{"formula": "hydroxylated anatase TiO2(001), with 4.7 terminal OH per nm²", "case": "O atom (in C2H7O3Ti; bonded to C and Ti, and to Ti of the surface) of the adsorbed product of the step O-Ti(OMe)3* + H2O → O-Ti(OH)(OMe)2* + MeOH (earlier: Ti(OMe)4 monomer binds at O-H and loses OMe as MeOH), coverage 0.78 per nm²", "xc": "PBEsol ΔSCF on r2SCAN+rVV10 geometries", "remark": "not checked against measurements; the real surface's full reconstruction is left out; the product may have lower forms", "core-level O 1s binding-energy shift (relative to O bonded to C and Ti in gaseous Ti(OMe)4) [eV]": 0.28}
{"formula": "amorphous Al2O3 on amorphous InGaZnO4", "case": "O atom (bonded to 1 H at 1.00 Å, 1 Ga at 1.90 Å and 1 Zn at 1.95 Å; bonded to the added H; 1.5 Å into the amorphous InGaZnO4 from the interface) at an O vacancy with added 2 H (charge +2; 1.7 Å into the amorphous InGaZnO4 from the interface) in a stack", "xc": "r2SCAN ΔSCF on HSE06 geometries", "remark": "atoms' shifts narrowly missed their lab check; one small model of the interface", "ΔEB(O 1s) relative to the same atom in the defect-free system [eV]": 2.70}
{"formula": "amorphous In-Ga-Zn oxide (In:Ga:Zn = 4:1:1)", "case": "O atom (neighbours In at 2.03 Å (which has 5 O), In at 2.12 Å (5 O), In at 2.17 Å (5 O); 2.7 Å from the defect) at an O vacancy (charge 0; the missing O was bonded to 3 In; nearest metals In at 1.7 Å, In at 2.1 Å, In at 2.5 Å, In at 3.1 Å and In at 3.1 Å)", "xc": "r2SCAN ΔSCF", "remark": "not checked against measurements; a learned potential made the glass; it may ionize in a larger cell", "O 1s XPS binding energy shift vs. the mean over O atoms in the defect-free film [eV]": -0.48}
{"formula": "bixbyite indium(III) oxide", "case": "complex formed by an oxygen self-interstitial and a zirconium-for-indium substitution, charge -1, on the In site with 6 O at 2.13 to 2.23 Å, atom: O with 1 Zr at 2.02 Å, 3 In at 2.14 to 2.40 Å and 4 O at 2.47 to 2.59 Å, part of the defect", "xc": "HSE06 ΔSCF on r2SCAN geometries", "remark": "such values missed their lab check", "ΔEB(O 1s) relative to the perfect crystal [eV]": -1.47}
{"formula": "amorphous 2:1:2 indium-gallium-zinc oxide", "case": "O atom (neighbours Ga at 1.84 Å (which has 4 O), Zn at 2.01 Å (4 O), Zn at 2.07 Å (4 O), In at 2.21 Å (6 O)), defect-free, melt-quenched sample 6", "xc": "HSE06 ΔSCF on r2SCAN geometries", "remark": "not checked against measurements; a learned potential made the glass", "O 1s XPS binding energy shift vs. the mean over O atoms in the defect-free film [eV]": 0.55}
{"formula": "Al(111) (clean surface)", "case": "O atom (bonded to C, and to Al of the surface) of intact adsorbed hexafluoroacetylacetone (enol), θ = 0.91 nm⁻²", "xc": "RPBE ΔSCF on r2SCAN+rVV10 geometries", "remark": "not checked against measurements", "core-level O 1s binding-energy shift (relative to O bonded to C in gaseous Hhfac, after adding the adsorbate-free surface's work function) [eV]": -3.23}
{"formula": "amorphous Al2O3 film on amorphous InGa3Zn2O8", "case": "O atom (bonded to 3 Al at 1.77 to 1.80 Å; 2.5 Å from the defect's centre; 3.7 Å into the amorphous Al2O3 from the interface) at interstitial O (charge -2; 2.8 Å into the amorphous Al2O3 from the interface) in a stack", "xc": "HSE06 ΔSCF", "remark": "atoms' shifts narrowly missed their lab check; one small model of the interface; includes a wider rearrangement of the stack", "ΔEB(O 1s) relative to the same atom in the defect-free system [eV]": -0.98}
{"formula": "zircon-type hafnium orthosilicate", "case": "complex formed by hydrogen at an interstitial site and a phosphorus-for-silicon substitution, charge 0, atom: O with 1 P at 1.63 Å and 2 Hf at 2.12 to 2.17 Å, 1.6 Å from the defect", "xc": "HSE06 ΔSCF on r2SCAN geometries", "remark": "such values missed their lab check", "ΔEB(O 1s) relative to the perfect crystal [eV]": 0.13}
{"formula": "amorphous HfO2 film on amorphous InGaZn4O7", "case": "O atom (bonded to 1 H at 0.98 Å, 2 Zn at 1.96 to 2.05 Å and 1 Hf at 2.31 Å; bonded to the added H; 0.8 Å into the amorphous InGaZn4O7 from the interface) at an O vacancy with added 2 H (charge +4; 0.5 Å into the amorphous InGaZn4O7 from the interface) in a stack", "xc": "r2SCAN ΔSCF on HSE06 geometries", "remark": "atoms' shifts narrowly missed their lab check; one small model of the interface; includes a wider rearrangement of the stack; an unsure alignment; atoms move off their sites; the passivant doesn't stay bonded at the defect; the defect has rebonded away from its first site", "ΔEB(O 1s) relative to the same atom in the defect-free system [eV]": 2.52}
{"formula": "amorphous Al2O3 film on amorphous In3GaZn2O8", "case": "O atom (bonded to 1 H at 0.98 Å, 1 Zn at 1.97 Å, 1 Ga at 1.98 Å and 1 In at 2.45 Å; bonded to the added H; 1.6 Å into the amorphous In3GaZn2O8 from the interface) at an In vacancy with added 2 H (charge +1; 1.5 Å into the amorphous In3GaZn2O8 from the interface) in a stack", "xc": "PBEsol ΔSCF on HSE06 geometries", "remark": "atoms' shifts narrowly missed their lab check; one small model of the interface; includes a wider rearrangement of the stack", "ΔEB(O 1s) relative to the same atom in the defect-free system [eV]": 2.10, "initial-state component of the O 1s CLS vs. the same atom in the defect-free cell [eV]": 1.56, "O 1s chemical shift due to final-state effects, relative to the same atom in the defect-free system [eV]": 0.54}
{"formula": "amorphous SiO2 film on amorphous InGaZnO4", "case": "O atom (bonded to 2 Si at 1.63 Å with an angle of 131°; 4.9 Å from the defect's centre; 5.5 Å into the amorphous SiO2 from the other interface) at an O vacancy (charge 0; 3.0 Å into the amorphous SiO2 from the interface) in a stack", "xc": "HSE06 ΔSCF", "remark": "atoms' shifts narrowly missed their lab check; one small model of the interface", "ΔEB(O 1s) relative to the same atom in the defect-free system [eV]": -0.04}
{"formula": "a-Ga-Zn-O (cation ratio Ga:Zn = 1:2)", "case": "O atom (neighbours Ga at 1.80 Å (which has 4 O), Ga at 1.84 Å (5 O), Zn at 2.01 Å (4 O)), defect-free, melt-quenched sample 4", "xc": "LAK ΔSCF on r2SCAN geometries", "remark": "not checked against measurements; a learned potential made the glass", "O 1s XPS binding energy shift vs. the mean over O atoms in the defect-free film [eV]": -0.47}